DFT results

Calculations on the Si–C cleavage reaction of SiF$_{3}$-CH$_{2}$SiH$_{3}$ (a cluster modeling SiC or SiCO) with HF in water (3 extra explicit H2O, [etchant] = 1 M, associative pathway) with ωB97M-V/SMD//B3LYP-D4 (remark: this method missed its lab check) yield a gas-phase electronic part of the Gibbs energy barrier at 25 °C of 116.4 kJ/mol, a continuum solvation part of the Gibbs energy barrier at 25 °C of -23.1 kJ/mol, a zero-point part of the Gibbs energy barrier at 25 °C of -2.1 kJ/mol, a thermal enthalpy part of the Gibbs energy barrier at 25 °C of 0.3 kJ/mol and an entropic (-TΔS) part of the Gibbs energy barrier at 25 °C of 49.9 kJ/mol.
Calculations on Si–Cl bond cleavage by F⁻ in SiH(SiH$_{3}$)$_{2}$–Cl (a cluster model of halogen-etched silicon) in aqueous solution (3 extra explicit H2O, [etchant] = 1 M, associative pathway) with ωB97M-V/SMD//B3LYP-D4 (remark: this method missed its lab check; rough, as its top isn't a saddle) yield a gas-phase electronic part of the Gibbs energy barrier at 25 °C of 74.4 kJ/mol, a continuum solvation part of the Gibbs energy barrier at 25 °C of -40.1 kJ/mol, a zero-point part of the Gibbs energy barrier at 25 °C of -2.7 kJ/mol, a thermal enthalpy part of the Gibbs energy barrier at 25 °C of -0.8 kJ/mol and an entropic (-TΔS) part of the Gibbs energy barrier at 25 °C of 0.4 kJ/mol.
Calculations on aqueous-phase Y–O bond scission by HF + H$_{3}$O⁺ in the Y$_{2}$O$_{3}$ model cluster YCl$_{2}$(H$_{2}$O)-OY(OH)$_{2}$(H$_{2}$O) (3 extra explicit H2O, [preassociated etchant] = 1 M, via initial coordination of the entering group to the metal) with ωB97M-V/SMD//B3LYP-D4 (remark: this method missed its lab check; the metal has fewer neighbors than in many solids, so may react far more easily than its film; the metal may hold too few waters; ωB97M-V's barriers on metals are below measured ones; forms with a further bridge, which can be much lower, were left out) yield a gas-phase electronic part of the Gibbs energy barrier at 25 °C of 20.5 kJ/mol, a continuum solvation part of the Gibbs energy barrier at 25 °C of 34.5 kJ/mol, a zero-point part of the Gibbs energy barrier at 25 °C of 0.4 kJ/mol, a thermal enthalpy part of the Gibbs energy barrier at 25 °C of -5.1 kJ/mol and an entropic (-TΔS) part of the Gibbs energy barrier at 25 °C of 10.8 kJ/mol.
Calculations on Si-N hydrolysis in Si(OSiH$_{3}$)$_{3}$-NHSiH$_{3}$ (SiON cluster model, aqueous, H$_{3}$PO$_{4}$-assisted) (3 extra explicit H2O, [etchant] = 1 M, associative pathway) with ωB97M-V/SMD//B3LYP-D4 (remark: this method missed its lab check; ωB97M-V's Si-N barriers are far below those from measured etch rates) yield a gas-phase electronic part of the Gibbs energy barrier at 25 °C of -38.1 kJ/mol, a continuum solvation part of the Gibbs energy barrier at 25 °C of 21.2 kJ/mol, a zero-point part of the Gibbs energy barrier at 25 °C of 16.2 kJ/mol, a thermal enthalpy part of the Gibbs energy barrier at 25 °C of -1.7 kJ/mol and an entropic (-TΔS) part of the Gibbs energy barrier at 25 °C of 64.2 kJ/mol.